Simulation summary

formula  case  method  remark  result
amorphous HfO2 with 6.7 OH per nm²  reaction O-H* + HfCl4 → O-HfCl3* + HCl at a full inhibitor layer of CF3COOH (bound by CF3COOH + OH* → C2O2F3* + H2O; 4.2 per nm²), less one molecule per cell,, 1.19 nm² cell, gas at 10 Pa  transition-state theory on optB88-vdW//r2SCAN+rVV10  not checked against measurements; from a constrained structure, not a true saddle; one patch of a glass that a learned potential made; the products lie above the transition state; with estimated vibrations  log10 of the net rate per site in s⁻¹, ignoring competing reactions (150 °C) -1.6; log10 of the net rate per site in s⁻¹, ignoring competing reactions (250 °C) -0.9; log10 of the net rate per site in s⁻¹, ignoring competing reactions (350 °C) -0.5
a-SiO2 with an OH site density of 4.1 sites/nm²  reaction C3H9Si* + H2 → C3H10Si + H* at a full inhibitor layer of hexamethyldisilazane (bound by SiMe3(NHSiMe3) + H* → SiC3H9* + SiC3H11N; 2.8 per nm²), 1.45 nm² supercell, gas pressure 10 Pa  transition-state theory on ωB97M-V//r2SCAN+rVV10  r2SCAN+rVV10 missed its lab check on layers' densities and losses; one patch of a glass that a learned potential made; the loss may only thin the layer; the slab has a lower form  log10 of the net rate per site in s⁻¹, ignoring competing reactions (150 °C) -28.4; log10 of the net rate per site in s⁻¹, ignoring competing reactions (250 °C) -22.4; log10 of the net rate per site in s⁻¹, ignoring competing reactions (350 °C) -18.3; log10 of the net rate per site in s⁻¹, ignoring competing reactions (450 °C) -15.4
bare Ru(0001)  reaction Ta(NMe2)5 → Ta(NMe2)4* + NMe2* (Ta(NMe2)5 = pentakis(dimethylamido)tantalum) at a full inhibitor layer of acetic acid (bound by AcOH → C2H3O2* + ½ H2; 7.6 per nm²), less one molecule per cell,, 1.57 nm² cell, gas at 10 Pa  transition-state theory on optB88-vdW//r2SCAN+rVV10  not checked against measurements; a surface atom is drawn up, over an unknown barrier; from a constrained structure, not a true saddle; the final products' energy is unknown; with estimated vibrations  log10 of the net rate per site in s⁻¹, ignoring competing reactions (150 °C) -77.3; log10 of the net rate per site in s⁻¹, ignoring competing reactions (250 °C) -63.8; log10 of the net rate per site in s⁻¹, ignoring competing reactions (350 °C) -54.6
non-crystalline Si3N4 with 4.3 surface NH2 and 4.3 surface NH per square nanometer  reaction N-H* + BuCCH → N-(BuCCH·H)* (BuCCH = 1-hexyne), 1.16 nm² supercell, gas pressure 10 Pa  transition-state theory on HSE06-D3(BJ)//r2SCAN+rVV10  r2SCAN+rVV10 missed its lab check on sticking probabilities; its edge-sharing tetrahedra may be unusually reactive; one patch of a glass that a learned potential made; the slab has a lower form; with estimated vibrations  log10 of the net rate per site in s⁻¹, ignoring competing reactions (150 °C) -13.8; log10 of the net rate per site in s⁻¹, ignoring competing reactions (250 °C) -11.4; log10 of the net rate per site in s⁻¹, ignoring competing reactions (350 °C) -9.8; log10 of the net rate per site in s⁻¹, ignoring competing reactions (450 °C) -8.7
a-Al2O3 with an OH site density of 7.2 sites/nm²  reaction Ru(tmm)(CO)3 → Ru(tmm)(CO)2* + CO (Ru(tmm)(CO)3 = tricarbonyl(trimethylenemethane)ruthenium) at a full inhibitor layer of butylphosphonic acid (bound by BuPO3H2 + OH* → PC4H10O3* + H2O; 5.4 per nm²), 1.11 nm² supercell, gas pressure 10 Pa  transition-state theory on ωB97M-V//r2SCAN+rVV10  not checked against measurements; a structure isn't fully relaxed; a surface atom is drawn up, over an unknown barrier; from a constrained structure, not a true saddle; one patch of a glass that a learned potential made; the final products' energy is unknown; the reference layer relaxed to a lower form; the slab has a lower form; with estimated vibrations  log10 of the net rate per site in s⁻¹, ignoring competing reactions (150 °C) -177.4; log10 of the net rate per site in s⁻¹, ignoring competing reactions (250 °C) -143.6; log10 of the net rate per site in s⁻¹, ignoring competing reactions (350 °C) -120.6
bare tungsten(110)  reaction Hf(NMe2)4 → Hf(NMe2)3* + NMe2* (Hf(NMe2)4 = tetrakis(dimethylamido)hafnium) at a full inhibitor layer of butylamine (bound by BuNH2 → C4H10N* + ½ H2; 6.1 per nm²), 1.48 nm² supercell, gas pressure 10 Pa  transition-state theory on r2SCAN+rVV10  not checked against measurements; a surface atom is drawn up, over an unknown barrier; from a constrained structure, not a true saddle; the final products' energy is unknown; with estimated vibrations  log10 of the net rate per site in s⁻¹, ignoring competing reactions (150 °C) -113.9; log10 of the net rate per site in s⁻¹, ignoring competing reactions (250 °C) -93.5; log10 of the net rate per site in s⁻¹, ignoring competing reactions (350 °C) -79.6